DFT results

Task: estimate the GGA-PBEsol result for a MoTi$_{4}$(100) slab (space group P2$_{1}$/m, monoclinic) (8.9 Å film).
Answer: density of states within about 0.2 eV of the Fermi level 1.643 states/eV per atom

Q: What does HSE06@PBE give for a NbTaO$_{5}$(010) slab (space group P2$_{1}$/m, monoclinic) (5.7 Å film)?
A: The ionization potential is 7.34 eV.

Task: estimate the r²SCAN result for In$_{2}$Al$_{3}$NAs$_{3}$Sb (space group Cm, monoclinic).
Answer: density 4.905 g/cm³, mean distance to the nearest neighbour 2.314 Å, lattice constant a 21.21 Å, lattice constant b 3.938 Å, lattice constant c 5.610 Å and β of the conventional cell 104.2 °

Q: What does r²SCAN+rVV10 give for a CaAl2Si2-type Mg$_{2}$BaAs$_{2}$(11$\bar{2}$0) slab (space group P$\bar{3}$m1, trigonal) (6.7 Å film)?
A: The ionization potential is 3.96 eV.

In experiments on bulk V2AlC (MAX phase, P63/mmc), the band gap is 0 eV (a metal, no gap).
Q: What does HSE06 give for the (11-20) surface of V2AlC (space group R3m) (7.2 Å film)?
A: The computed band gap is 0.00 eV.

Task: estimate the PET-OMat-S (machine-learned potential) result for the neutral $\mathrm{V_{N}}$ defect (site 2 of 5) in ordered Hf$_{0.6}$Zr$_{0.2}$Ti$_{0.2}$N (space group R3m, rhombohedral) (40-atom cell, from the pure elements).
Answer: formation energy 3.54 eV

Q: What does HISS give for Pb$_{6}$Te$_{3}$SeS$_{2}$ (space group Pmmm, orthorhombic) (remark: doubtful)?
A: The electron effective mass is 0.18 m_e.

Q: What does EV93 give for a Ni$_{2}$CoFe(11$\bar{2}$0) slab (space group P$\bar{3}$m1, trigonal) (7.4 Å film)?
A: The work function is 3.70 eV.

Task: estimate the r²SCAN result for ordered Zr$_{0.5}$Ti$_{0.5}$PdCuAl (space group P$\bar{4}$m2, tetragonal).
Answer: density of states within about 0.4 eV of the Fermi level 0.428 states/eV per atom

Task: estimate the r²SCAN+D3(BJ)-ATM result for the $\mathrm{I_{Te}}$ defect (site 1 of 3) in Pt$_{2}$TiSe$_{3}$Te$_{3}$ (space group P3m1, trigonal) (1 in 12) (remark: doubtful: the cell isn't fully relaxed).
Answer: substitution energy 0.33 eV

Task: estimate the LAK result for a two-dimensional crystal of HfTeSe$_{4}$ (space group P2/m, monoclinic) (1 layer).
Answer: computed band gap 1.25 eV

Q: What does r²SCAN give for a Pd$_{12}$W(001) slab (space group Im$\bar{3}$, cubic) (11.0 Å film)?
A: The computed band gap is 0.00 eV.

Q: What does r²SCAN+rVV10 give for the neutral $\mathrm{V_{Ca}}$ defect in double perovskite InOsCa$_{2}$O$_{6}$ (40-atom cell, from the pure elements) (remark: not the ground state)?
A: The formation energy is 7.26 eV.

Task: estimate the r²SCAN result for the $\mathrm{Ge_{Si}}$ defect (site 1 of 3) in GaSr$_{4}$Si$_{3}$ (space group Pmm2, orthorhombic) (1 in 12).
Answer: density of states within about 0.4 eV of the Fermi level 0.325 states/eV per atom

Task: estimate the GGA-PBEsol result for AgTa$_{8}$ (space group C2/m, monoclinic).
Answer: density of states within about 0.4 eV of the Fermi level 0.887 states/eV per atom

Q: What does r²SCAN give for Sn5Si3C4Ge4 (space group Cm)?
A: The formation energy is 0.37 eV/atom.

Task: estimate the GGA-PBEsol result for the neutral $\mathrm{Hf_{Nb}}$ defect in Cr$_{2}$NbHf$_{2}$C$_{5}$ (space group R3m, rhombohedral) (40-atom cell, from the pure elements).
Answer: formation energy -0.75 eV

Q: What does SevenNet-l3i5 (machine-learned potential) give for a neutral O vacancy (site 4 of 5) in La3Ti4O12 (space group Amm2) (38-atom cell, from the pure elements)?
A: The formation energy is 5.65 eV.

Task: estimate the r²SCAN result for Ni$_{2}$PtFe$_{3}$ (space group P4/mmm, tetragonal).
Answer: volume 12.2 Å³/atom

Experiment gives AlSb (F-43m) an ionisation energy of 5.22 eV (single crystal, (110) face, 2e+17 carriers per cm³, 300 K, p-type, photoemission threshold).
Task: estimate the GGA-PBEsol result for an AlSb(110) slab (space group P4$_{2}$/mnm, tetragonal) (13.3 Å film).
Answer: ionization potential 4.94 eV

Q: What does optPBE-vdW give for a Zn$_{2}$Hf$_{3}$(101) slab (space group P4/mmm, tetragonal) (6.3 Å film)?
A: The density of states within about 0.2 eV of the Fermi level is 1.117 states/eV per atom.

Q: What does SOGGA give for a BiLaCa$_{2}$O$_{6}$(11$\bar{2}$0) slab (space group R$\bar{3}$, rhombohedral) (9.0 Å film)?
A: The electron affinity is 3.75 eV.

Task: estimate the MACE-MPA-0 (machine-learned potential) result for Rh$_{3}$Mn$_{2}$Mg (space group P4/mmm, tetragonal).
Answer: volume 14.5 Å³/atom

Q: What does r²SCAN give for the $\mathrm{S_{O}}$ defect (site 3 of 3) in double perovskite InSr$_{2}$SbO$_{6}$ (1 in 24)?
A: The lattice constant a is 5.810 Å, the lattice constant b is 5.851 Å, the lattice constant c is 9.982 Å, the mean distance from the doped site to its 2 nearest neighbours is 2.364 Å and the change in volume per atom is 3.067 %.